Simulation summary

crystal; functional; work per unit area to separate the interface into two free surfaces [J/m2]; shortest interfacial contact distance [angstrom]; interface dipole potential step ΔV [eV]
orthorhombic perovskite NaMgF₃ (010) with a tetragonal ZnGeP₂ (100) overlayer; r2SCAN+rVV10; 0.493; 2.00; 0.321